Simulation summary

Crystal & Space group & Method & ⟨ε$_{2}$^inter⟩ (800–2500 nm) \\
\hline
LaRu & Pnma & DFT-r2SCAN & 39 \\
Cu4SbP10 & R3m & DFT-r2SCAN & 9.9 \\
AgAl & P$\bar{6}$m2 & DFT-r2SCAN & 40 \\
BaYZn$_{2}$Ge$_{2}$ & P$\bar{3}$m1 & DFT-r2SCAN & 9.4 \\
La2NiGa & P21/m & DFT-r2SCAN & 35 \\
Ba$_{2}$Rh$_{2}$In$_{3}$ & C2/m & DFT-r2SCAN & 34 \\
Nb$_{5}$Mn$_{4}$Fe & P4/mmm & DFT-r2SCAN & 30 \\
Rh$_{2}$Se & Cmcm & r²SCAN+rVV10 & 38 \\
CaRu$_{2}$CP & Cmcm & DFT-r2SCAN & 26 \\
Y$_{2}$CoSi$_{3}$ & P6/mmm & DFT-r2SCAN & 26 \\
Y$_{2}$Ir$_{2}$Zn & C2/c & DFT-r2SCAN & 32 \\
Sr$_{2}$Pd$_{3}$GeSb$_{4}$ & P$\bar{4}$m2 & DFT-r2SCAN & 32 \\
Ag$_{2}$Au$_{3}$Zn$_{2}$ & C2/m & DFT-r2SCAN & 36 \\
Ca$_{2}$Rh$_{2}$Ge & C2/c & DFT-r2SCAN & 28 \\
V4As3 & C2/m & DFT-r2SCAN & 29 \\
Pd$_{6}$AuH$_{3}$ & P1 & DFT-r2SCAN & 39 \\